DFT results

one tantalum atom on an unsupported, defect-free monolayer of 1H-MoTe2 was studied in RPBE on r2SCAN+rVV10 geometries (remark: not checked against measurements; the top is a crossing of two electronic states; assumes that the spin changes freely), where its penetration barrier through the sheet from the most stable site equals 3.97 eV.

Within r2SCAN+rVV10, Mg-Zr codoped zincblende GaN with 4.17% and 4.17% of the cations replaced, respectively (0 GPa, Ga44Mg2Zr2N48 quasirandom supercell, single configuration) is found to have a crystal volume per cation-sublattice site of 23.07 Å^3.

the gas-phase dissociative ionization e⁻ + GeCl3Br → GeCl3 + Br⁺ + 2 e⁻ was studied in r2SCAN-D4//ωB97X-D3(BJ) (remark: not checked against measurements), where its thermodynamic threshold energy at 0 K equals 14.94 eV.

Within HSE06, H interstitial in amorphous In-Ga-Zn-O (In:Ga:Zn = 1:3:6) (mean over 6 sites with 1 Ga + 1 Zn around the site, Fermi level at the conduction band minimum, against ½H2) (remark: a learned potential made the glass; not checked against measurements) is found to have a defect formation energy ΔEf(q = -1) with q = -1 limited to hydride geometries of 0.95 eV.

Within LAK, BaPdSi (P213) (r2SCAN structure) is found to have an areal ballistic conductance for transport normal to the (001) plane of 0.158 ×10¹⁵ S/m², an areal ballistic conductance for transport normal to the (110) plane of 0.163 ×10¹⁵ S/m² and an areal ballistic conductance for transport normal to the (111) plane of 0.165 ×10¹⁵ S/m².

Within r2SCAN+rVV10, a T-phase (P42/nmc) Hf0.5Zr0.5O2 (101) film with 2 layers of metal ions and vacuum on both sides (orientation referred to a 3.6 Å × 3.6 Å × 5.2 Å cell, cation planes alternately Hf and Zr, 4 surface O per 45 Å² on each face replaced with 2 F apiece) (remark: not checked against measurements; the film left that phase as it relaxed, and what it became depends on the search; the phase may yet survive in DFT) is found to have an average bond length of 3-fold coordinated surface O of 2.06 Å, an average Bader charge of 3-fold coordinated surface O of -1.25 e, an average bond length of 4-fold coordinated surface O of 2.21 Å and an average Bader charge of 4-fold coordinated surface O of -1.33 e.

Within a collision-limit estimate on ωB97M(2)//PBE0-D3(BJ), the gas-phase reaction NCl3 → NCl2 + Cl (remark: not checked against measurements) is found to have a common logarithm of an upper bound on the high-pressure-limit rate constant in s⁻¹ at 200 °C of 1.1, a common logarithm of an upper bound on the high-pressure-limit rate constant in s⁻¹ at 300 °C of 3.9 and a common logarithm of an upper bound on the high-pressure-limit rate constant in s⁻¹ at 400 °C of 5.8.

Al(CH3)2Cl on the Al-terminated (001) surface of θ-phase CuAl2 was studied in rev-vdW-DF2 (remark: this method missed its lab check on binding energies), where its free energy of adsorption with harmonic vibrational contributions at 200 °C and 10 Pa equals -0.02 eV, its free energy of adsorption with harmonic vibrational contributions at 300 °C and 10 Pa equals 0.24 eV and its free energy of adsorption with harmonic vibrational contributions at 400 °C and 10 Pa equals 0.50 eV.